Calculated properties

crystal, symmetry, method, result
NbZnAl2, I-4m2, r²SCAN, mean Bader charge on niobium atoms -0.15 e; mean Bader charge on zinc atoms -0.75 e; mean Bader charge on aluminum atoms 0.45 e
CaPdGa6, No. 123, r²SCAN, resistivity–mean free path product along the worst axis 28.8 ×10⁻¹⁶ Ω m²
MnAl2Sb2(PO4)6, R-3, r2SCAN+U shifted to the HSE06 gap, direct absorption onset at α = 1 μm⁻¹ 5.74 eV; computed absorption threshold measured from the band-gap energy 0.44 eV; direct absorption onset at α = 10 μm⁻¹ 6.09 eV; direct contribution to the absorption coefficient at 589 nm 0.00 per μm; η_max of an ideal 0.5 μm thick solar cell (direct transitions only) 0.0 %
La2AtBr5, No. 6, HSE06, computed bandgap 3.89 eV
InCrSnF6, No. 156, r2SCAN+U+rVV10, m_h* (ab plane) 8.0 m0; hole effective mass along c 10 m0
Cs2Pu2HfSe6, No. 12, r2SCAN+rVV10, number of electrons in occupied 4p states per Se atom 4.7; centre of gravity of the occupied Se 4p states with respect to the top of the valence band -2.74 eV
YInTe2, P2/m, r2SCAN+rVV10, mean Bader charge on yttrium atoms 1.84 e; mean Bader charge on indium atoms 0.54 e; mean Bader charge on tellurium atoms -1.19 e
Ba5Pt2Zn5, C2/m, r²SCAN, Fermi-level density of states g(E_F) in the presence of SOC 0.67 per eV per atom